Calculations on AgCoS2 [R3m] with HSE06 yield a calculated band gap of 1.4 eV.
With r²SCAN, we obtain for Ti2VCoIr2Al2 [P-4m2] a net moment of 0.5 μB per atom.
Calculations on Ag2AlF5 [Cmcm] with HSE06 yield a calculated band gap of 3.7 eV.
Calculations on MgZn3Se4 [P-43m, cubic] with r²SCAN yield an elastic constant (C11) of 81.6 GPa, an elastic constant (C12) of 50.0 GPa and an elastic constant (C44) of 35.4 GPa.
Calculations on Y4CuTeSe2 [P2/m] with r2SCAN+rVV10 yield an electrons per atom (filled shells, Te 5p) of 4.5, a band centre from the Fermi level (filled shells, Te 5p) of -4.28 eV, an electrons per atom (filled shells, Se 4p) of 4.6 and a band centre from the Fermi level (filled shells, Se 4p) of -4.69 eV.
Calculations on LiMg2AlS4 [Pmn21, orthorhombic] with r2SCAN shifted to the HSE06 gap yield an onset of direct absorption at 1 per μm of 4.99 eV, a calculated onset above band gap of 0.04 eV, an onset of direct absorption at 10 per μm of 5.59 eV, a direct absorption at 589 nm of 0.00 per μm and an efficiency of an ideal solar cell 0.5 μm thick by direct absorption of 0.0 %.
With r²SCAN, we obtain for LiY3Rh2 [P-3m1, trigonal] an electrons per atom (filled shells, Y 4d) of 2.1, a band centre from the Fermi level (filled shells, Y 4d) of -2.01 eV, an electrons per atom (filled shells, Rh 4d) of 8.4 and a band centre from the Fermi level (filled shells, Rh 4d) of -2.49 eV.
Calculations on ScNiB4 [I4/mmm, tetragonal] with r²SCAN yield a plasma frequency of 2.73 eV, a rms Fermi velocity of 3.17 ×10⁵ m/s, a resistivity times mean free path of 22.7 ×10⁻¹⁶ Ω m², a lowest plasma frequency of 2.67 eV, a highest plasma frequency of 2.83 eV and a resistivity times mean free path along best axis of 20.9 ×10⁻¹⁶ Ω m².